| formula | case | functional | remark | shortest bond length Ti-N [Å] | longest bond length Ti-N [Å] | bond length Ti-N (to the adsorbate) [Å] |
|---|---|---|---|---|---|---|
| clean TiN(100) surface | surface Ti atom (bonded to 5 N, and to N of the adsorbate; 0.2 Å above the adsorbate-free surface's top heavy atom) beside the adsorbed product of the step Hf(NMe2)4 → Hf(NMe2)3* + NMe2*, coverage 0.86 per nm² | r²SCAN+rVV10 | the program warned about the relaxation's electronic state; the product may have lower forms | 2.12 | 2.29 | 1.99 |